{"formula": "Na2MoReO6", "sg": "P21/c", "xc": "r²SCAN+U", "formation energy [eV/atom]": -2.04}